Compound, Symmetry, System, Functional, Remark, Result
surface reaction CH3NCHO(ads) + O(ads) → CH3NCO(ads) + OH(ads) on Cu(111), -, -, r2SCAN+rVV10//rev-vdW-DF2, not checked against measurements, ΔE_rxn (species adsorbed separately) 0.30 eV
the gas-phase dissociative electron attachment e⁻ + InFBr2 → InBr2 + F⁻, -, -, ωB97M-V//ωB97X-D3(BJ), not checked against measurements, reaction threshold energy from thermochemistry at 0 K 1.14 eV
H2 adsorbed on the bare (111) facet of Pt, -, "coverage 0.94 per nm², reacted: split into 2 × H (on Pt), 1 H-H bond opened", r2SCAN+rVV10, this method missed its lab check; other products may be lower, reactive adsorption energy relative to the gas-phase molecule (negative = exothermic) -1.14 eV
"polar ZrO2 (Pca2_1, No. 29) with 12.5% Y occupancy of the cation positions, the dopants grouped on adjoining sites and 3.12% of the O positions left empty to compensate", -, "mechanically free Zr28Y4O62 cell, single-domain switching by way of Pbcm, oxygen traversing the cation layers", r2SCAN+rVV10, not checked against measurements; the polar phase is strongly distorted, polarisation switching barrier 159.9 meV per formula unit; energy difference between the reversed and initial states at fixed dopant positions 12.4 meV per formula unit; spontaneous polarization Ps (half the switched charge along c) 73.4 μC/cm2
amorphous InGaZnO4 generated with a cooling rate of 270 K/ps, -, "In atom (bonded to 5 O; 3.81 Å from the defect) at an O vacancy holding one H (charge +1; as H on metal; the missing O was bonded to 2 In, 1 Ga and 1 Zn; nearest metals Ga at 1.8 Å, In at 2.2 Å, In at 2.3 Å, Zn at 2.4 Å and In at 3.6 Å)", LAK on r2SCAN geometries, "such values missed their lab check, which had only other elements; a learned potential made the glass; the sign means little, as η is near 1", quadrupole coupling constant C_Q of ¹¹⁵In 238 MHz
α-quartz SiO2, P3221, "interstitial Ir, net spin 0 μB at charge -1 and 1 μB at charge -2, in a metastable form at charge -2", HISS, one vibration describes it poorly; such values missed their lab check, "Huang–Rhys factor S for relaxation in charge state -1 from the geometry of charge state -2 61; effective phonon energy ħΩ in charge state -1, along the -1/-2 configuration coordinate 23 meV; effective phonon energy ħΩ in charge state -2, along the -1/-2 configuration coordinate 24 meV; emission FWHM at 0 K for hole capture in charge state -2 0.52 eV"
gaseous Ir(CO)(PF3), -, name: carbonyl(trifluorophosphine)iridium, binary-encounter-Bethe (BEB) theory on Hartree-Fock orbitals with an ωB97M-V threshold, not checked against measurements; Hartree-Fock's electronic state may differ from DFT's, peak value of the total electron ionisation cross-section Q_ion 13.4 Å²; electron kinetic energy at the ionisation cross-section peak (E_peak) 92 eV
alpha-phase Al2O3 with a clean exposed (0001) plane, -, "ordered monolayer of the thiol C12H23F3S (R-SH → RS* + H*, R = 12,12,12-trifluorododecyl, H* on a surface anion), 2.56 molecules per square nanometre, with 1 in the computational cell", rev-vdW-DF2, -, number of tail bonds in the gauche conformation 0 per cell; avg. no. of bonds to substrate 1 per molecule; molecule–substrate bond length d(S–Al) 2.22 Å